First-principles data

Crystal  Case  Functional  Atoms-in-molecules (AIM) Bader charge of In [e]  Total ligand charge by Bader partitioning [e]  Δz of the In atom (positive outward) [Å]  Shortest In-surface bond distance, d<sub>min</sub> [Å]  Number of remaining In–surface bonds
(01-12) facet of InF<sub>3</sub>  top In atom (originally bonded to 6 F) carrying 1 acnac (the surface has 1 F fewer; acnac = 4-iminopent-2-en-2-olate), in-plane supercell area: 1.17 nm2  r2SCAN+rVV10  2.20  -0.52  -0.01  2.05  5